Simulation summary

BiNaSiO5 in P-1 by r²SCAN → mass density 5.54 g cm⁻³, signed distance to the hull of all other phases (positive above) 43 meV atom⁻¹, energy of cohesion 4.70 eV per atom
Y3SbO7 in Cmcm by r²SCAN → mass density 5.72 g cm⁻³, signed distance to the hull of all other phases (positive above) -53 meV atom⁻¹, energy of cohesion 6.41 eV per atom